alpha-Al2O3, chromium dopant on an aluminum site, charge -2, spin 5/2, about C3 symmetry, nucleus: Al with 6 O at 1.78 to 2.02 Å, 3.01 Å from the atom with the most spin, mean of 3 alike by PBEsol on HSE06 geometries (remark: the isotropic part lacks core polarization) -> ²⁷Al isotropic hyperfine coupling constant 1.48 MHz, axial part b of the aluminum-27 hyperfine interaction (A∥ = A_iso + 2b) 0.68 MHz
wurtzite AlN [P63mc], missing aluminum atom neighboring a scandium dopant on an aluminum site, charge -2, spin 1/2, about C1 symmetry, nucleus: Al with 4 N at 1.88 to 1.90 Å, 4.6 Å from the atom with the most spin by PBEsol on HSE06 geometries (remark: the isotropic part lacks core polarization) -> ²⁷Al isotropic hyperfine coupling constant 5.95 MHz, axial part b of the aluminum-27 hyperfine interaction (A∥ = A_iso + 2b) 1.15 MHz